DFT results

the gas-phase electron-impact dissociative ionization e + LuI<sub>2</sub> → LuI⁺ + I + 2e was studied in r2SCAN-D4//ωB97X-D3(BJ) (remark: not checked against measurements), where its thermochemical threshold at 0 K equals 10.15 eV.

Within CCSD(T)//ωB97X-D3(BJ), the reaction HfClBr<sub>2</sub>(g) + e⁻ → HfClBr⁻(g) + Br(g) (remark: not checked against measurements) is found to have a thermochemical threshold at 0 K of 3.02 eV.

the capture of a free electron by vapor-phase SiCl<sub>3</sub>(O<sub>2</sub>CH) with dissociation to SiCl<sub>3</sub>⁻ + O<sub>2</sub>CH was studied in ωB97M-V//ωB97X-D3(BJ) (remark: not checked against measurements), where its thermochemical threshold at 0 K equals 2.09 eV.

Within r2SCAN-D4//ωB97X-D3(BJ), the neutral F loss channel in DEA to gaseous CF<sub>3</sub>SF<sub>5</sub> leaving SF<sub>5</sub>CF<sub>2</sub>⁻ as a loosely bound complex (parent molecule: trifluoromethylsulfur pentafluoride) (remark: not checked against measurements) is found to have a thermochemical threshold at 0 K of 2.30 eV.

the gas-phase dissociative electron attachment e⁻ + VF5 → VF4 + F⁻ was studied in r2SCAN-D4//ωB97X-D3(BJ) (remark: not checked against measurements; a structure keeps a stray imaginary mode), where its thermochemical threshold at 0 K equals 0.09 eV.

the gas-phase dissociative electron attachment e⁻ + Cu(OiPr) → Cu⁻ + OiPr was studied in PBE0-D3(BJ)//ωB97X-D3(BJ) (remark: not checked against measurements), where its thermochemical threshold at 0 K equals 1.32 eV.

the gas-phase dissociative ionization e⁻ + SnH(CF3) → SnH⁺ + CF3 + 2 e⁻ was studied in B2GP-PLYP-D3(BJ)//ωB97X-D3(BJ) (remark: not checked against measurements), where its thermochemical threshold at 0 K equals 9.58 eV.

the gas-phase dissociative electron attachment e⁻ + AlH(NHMe) → AlH + NHMe⁻ was studied in r2SCAN-D4//ωB97X-D3(BJ) (remark: not checked against measurements), where its thermochemical threshold at 0 K equals 2.65 eV.

Within B2GP-PLYP-D3(BJ)//ωB97X-D3(BJ), the gas-phase dissociative ionization e⁻ + SbI → Sb + I⁺ + 2 e⁻ (remark: not checked against measurements) is found to have a thermochemical threshold at 0 K of 12.36 eV.

the MoO(NH<sub>2</sub>) + Cl⁺ + 2e⁻ channel in the electron ionization of gas-phase MoOCl(NH<sub>2</sub>) was studied in B2GP-PLYP-D3(BJ)//ωB97X-D3(BJ) (remark: not checked against measurements; a ground state's spin is unsure), where its thermochemical threshold at 0 K equals 17.35 eV.

the gas-phase dissociative electron attachment e⁻ + Ga(Me-amd) → Ga⁻ + Me-amd (Me-amd: N,N'-dimethylacetamidinato) was studied in CCSD(T)//ωB97X-D3(BJ) (remark: not checked against measurements; an atom's spin-orbit lowering may be too small), where its thermochemical threshold at 0 K equals 3.45 eV.

the gas-phase electron-impact dissociative ionization e + Zr(SiCl<sub>3</sub>)Cl<sub>3</sub> → ZrCl<sub>3</sub>⁺ + SiCl<sub>3</sub> + 2e was studied in r2SCAN-D4//ωB97X-D3(BJ) (remark: not checked against measurements), where its thermochemical threshold at 0 K equals 10.08 eV.